{"formula": "Zr₅In", "sg": "P6̄2m", "case": "Mo_Zr defect (next to 2 In and 10 Zr), 1 out of 30", "xc": "r2SCAN+SOC", "electronic density of states near the Fermi level (within about 0.4 eV) [states/eV per atom]": 0.933}
{"formula": "La₂Ir₂RhHg", "sg": "C2/m", "xc": "OFR2", "electronic density of states near the Fermi level (within about 0.4 eV) [states/eV per atom]": 0.701}